Calculated properties

| compound | case | theory | remark | result |
|---|---|---|---|---|
| F/NH-terminated β-Si3N4(0001) (6.0 F/nm², 6.0 NH/nm²) | etch step (*N)2(*NH)SiF + HF(g) + HF(g) → (*N)2SiF2···*NH2 + HF(g) (HF adding across the Si-N back bond (to *NH), with a second HF as the proton's relay), simulation cell of 1.50 nm² | r²SCAN+rVV10 | charges from the smooth valence density | atoms-in-molecules charge on the reacting silicon atom in the transition structure 3.14 e; atoms-in-molecules charge on the reacting nitrogen atom in the transition structure -1.84 e |
| α-cristobalite SiO2(101) with 4.9 single silanols per nm² | etch step (*CH2)(*O)2SiF + HCl(g) → (*O)2SiClF + *CH3 (HCl breaking the Si-C back bond; CH2 in place of one of the site's O neighbours), 1.63 nm² cell | r²SCAN+rVV10 | - | qTS(Si) of the reacting atom (Bader) 3.27 e; qTS(C) of the reacting atom (Bader) -1.23 e; qTS(Cl) of the reacting atom (Bader) -0.70 e; qTS(H) of the reacting atom (Bader) 0.18 e |
| H-covered 4H-SiC(000-1) with bilayer steps | reaction CH3(g) + H* → CH4(g) (abstraction by a radical) at a surface Si atom at a step's edge, 2.62 nm² cell | r²SCAN+rVV10 | - | Bader atomic charge Q(Si) of the reacting atom in the transition-state structure 2.72 e; Bader atomic charge Q(H) of the reacting atom in the transition-state structure -0.50 e; Bader atomic charge Q(C) of the reacting atom in the transition-state structure -0.11 e |
| a-Al2O3 with an OH site density of 7.2 sites/nm² | reaction O-[C3H9Si]* + MoOCl4 → O-MoCl4(O[C3H9Si])* at a full inhibitor layer of (dimethylamino)trimethylsilane (bound by SiMe3(NMe2) + H* → SiC3H9* + C2H7N; 2.7 per nm²), A = 1.11 nm² per cell | r²SCAN+rVV10 | an unconfirmed saddle; one patch of a glass that a learned potential made; the slab has a lower form | Bader atomic charge of the Si atom taking part in the reaction, at the transition state 2.96 e; Bader atomic charge of the Mo atom taking part in the reaction, at the transition state 2.49 e |
| W (110), bare | reaction SiMe3(OMe) → SiMe3* + OMe* (SiMe3(OMe) = methoxytrimethylsilane), A = 1.13 nm² per cell | r²SCAN+rVV10 | - | Bader atomic charge of the Si atom taking part in the reaction, at the transition state 2.66 e; Bader atomic charge of the O atom taking part in the reaction, at the transition state -1.39 e |